First-principles data

Task: estimate the GGA-PBEsol result for the (112̄0) MoRu₂Co surface [#187] (5.4-Å-thick slab).
Answer: surface energy 3.0 J/m2

Task: estimate the GGA-PBEsol result for the (101̄0) Pt₅Al surface [#189] (8.3-Å-thick slab).
Answer: surface energy 2.2 J/m2

Q: What does r²SCAN give for the (311) surface of Pd [Fm-3m] (5.8 Å film)?
A: The surface energy is 1.8 J/m2.
Experiment gives Pd (fcc, Fm-3m) a mean surface energy of 2.1 J/m².

Task: estimate the PET-OMAD-S (machine-learned potential) result for the (110) Zr₂NbCN₂ surface [#139] (9.0-Å-thick slab).
Answer: surface energy 1.5 J/m2

Q: What does EAM (force field) give for the (001) surface of Ta5Mo2 [C2/m] (21.5 Å film)?
A: The surface energy is 2.6 J/m2.

Q: What does PET-MAD-S 1.6 (machine-learned potential) give for the (010) NbW₄Mo surface [#38] (6.3-Å-thick slab)?
A: The surface energy is 3.8 J/m2.

Q: What does MACE-MPA-0 (machine-learned potential) give for the (100) Pd₇GaAs₂ surface [#139] (7.9-Å-thick slab)?
A: The surface energy is 1.0 J/m2.

Task: estimate the r²SCAN result for the (110) surface of Rh2AgSi [P4/mmm] (4.0 Å film).
Answer: surface energy 1.7 J/m2

Q: What does HISS give for the (010) surface of YSbS3 [P21/m] (6.1 Å film) (remark: doubtful: it includes the strain energy of another functional's geometry)?
A: The surface energy is 0.6 J/m2.

Q: What does PET-OMAD-S (machine-learned potential) give for the (110) Zr₃Au surface [#123] (4.5-Å-thick slab)?
A: The surface energy is 1.4 J/m2.

Task: estimate the WC result for the (001) Hf₄AuS₈ surface [#216] (15.6-Å-thick slab) (remark: doubtful: it includes the strain energy of another functional's geometry).
Answer: surface energy 0.5 J/m2

Q: What does HSE give for the (110) V₄Cr₅ surface [#139] (12.2-Å-thick slab) (remark: doubtful: it includes the strain energy of another functional's geometry)?
A: The surface energy is 3.2 J/m2.

Q: What does HISS give for the (001) PbSn₂S₂Se surface [#36] (8.8-Å-thick slab) (remark: doubtful: it includes the strain energy of another functional's geometry)?
A: The surface energy is 0.1 J/m2.

Q: What does HISS+SOC give for the (110) Ca₂AuGa surface [#123] (10.1-Å-thick slab) (remark: doubtful: it includes the strain energy of another functional's geometry)?
A: The surface energy is 0.6 J/m2.

Q: What does HSE give for the (100) La₄Pd₂Ag₅ surface [#10] (7.4-Å-thick slab) (remark: doubtful: it includes the strain energy of another functional's geometry)?
A: The surface energy is 1.0 J/m2.

Task: estimate the PET-OMat-S (machine-learned potential) result for the (110) HgZn₂S₃ surface [#4] (3.8-Å-thick slab).
Answer: surface energy 0.2 J/m2

Q: What does PET-MAD-S 1.6 (machine-learned potential) give for the (100) InPd₄Sb₃ surface [#44] (8.1-Å-thick slab)?
A: The surface energy is 0.9 J/m2.

Q: What does MACE-MPA-0 (machine-learned potential) give for the (100) BaSrRhO₃ surface [#12] (6.5-Å-thick slab)?
A: The surface energy is 0.5 J/m2.

Task: estimate the SevenNet-0 (machine-learned potential) result for the (001) TiMnO₄ surface [#13] (9.7-Å-thick slab) (remark: not the ground state).
Answer: surface energy 0.8 J/m2

Q: What does r²SCAN give for the (001) W₃Ag₂ surface [#12] (7.9-Å-thick slab) (remark: doubtful: it includes the strain energy of another functional's geometry)?
A: The surface energy is 2.4 J/m2.

Task: estimate the r²SCAN result for the (110) Fe₂Pd₃Au surface [#123] (7.7-Å-thick slab).
Answer: surface energy 1.7 J/m2

Task: estimate the LDA result for the (010) surface of CuGe2P3 [Imm2] (11.3 Å film) (remark: doubtful: it includes the strain energy of another functional's geometry).
Answer: surface energy 1.1 J/m2

Q: What does HSE give for the (10-10) surface of BaRh2Sn [P63/mmc] (3.9 Å film) (remark: doubtful: it includes the strain energy of another functional's geometry)?
A: The surface energy is 1.2 J/m2.

Q: What does r2SCAN+rVV10 give for the (110) Ga₂SiSe surface [#122] (4.0-Å-thick slab)?
A: The surface energy is 0.7 J/m2.

Q: What does PBEsol+SOC give for the (001) U₂RuC₂ surface [#139] (18.5-Å-thick slab)?
A: The surface energy is 2.3 J/m2.

Q: What does SevenNet-l3i5 (machine-learned potential) give for the (001) Mg₅Pt₆In surface [#71] (6.3-Å-thick slab)?
A: The surface energy is 1.2 J/m2.

Q: What does LDA give for the (010) Cr₂Ag₂SbS₆ surface [#12] (5.4-Å-thick slab) (remark: doubtful: it includes the strain energy of another functional's geometry)?
A: The surface energy is 0.8 J/m2.

Task: estimate the HSE result for the (010) surface of FePd6Au5 [Cmmm] (17.9 Å film) (remark: doubtful: it includes the strain energy of another functional's geometry).
Answer: surface energy 1.2 J/m2

Q: What does r²SCAN give for the (112̄0) PdNiIn₂Bi surface [#156] (8.9-Å-thick slab)?
A: The surface energy is 0.7 J/m2.

Q: What does HSE give for the (001) Ta₈Pt surface [#69] (20.5-Å-thick slab) (remark: doubtful: it includes the strain energy of another functional's geometry)?
A: The surface energy is 3.0 J/m2.

Task: estimate the GGA-PBEsol result for the (010) surface of ZrMoN2 [Pnma] (4.5 Å film).
Answer: surface energy 2.5 J/m2

Q: What does GGA-PBEsol give for the (100) La₄In₂O surface [#139] (7.3-Å-thick slab)?
A: The surface energy is 0.9 J/m2.